{"compound": "15R-SiC", "space_group": "R3m", "system": "at 15 GPa", "method": "r2SCAN+D3(BJ)-ATM", "calculated band gap [eV]": 2.3, "measured": "SiC (15R, R3m) at ambient pressure: band gap = 3.0 eV (indirect)"}